Co2Al2Si (10-10) [P-3m1, No. 164], nonmagnetic calculation by r²SCAN → surface energy σ 2.16 J m⁻²